With r²SCAN, we obtain for Ni$_{3}$Rh$_{4}$ [Cm] a smallest first-neighbour distance of nickel of 2.538 Å and a longest Ni–neighbour distance in the first coordination sphere of 2.692 Å.

With r²SCAN, we obtain for Ni3Si4 [C2/m] a smallest first-neighbour distance of nickel of 2.275 Å and a longest Ni–neighbour distance in the first coordination sphere of 2.485 Å.

With r²SCAN, we obtain for Ge$_{4}$IrNiZr$_{2}$ [Pm] a smallest first-neighbour distance of nickel of 2.417 Å and a longest Ni–neighbour distance in the first coordination sphere of 2.467 Å.

With r²SCAN, we obtain for Ir$_{4}$MoNi$_{2}$W$_{5}$ [Cm] a smallest first-neighbour distance of nickel of 2.612 Å and a longest Ni–neighbour distance in the first coordination sphere of 2.781 Å.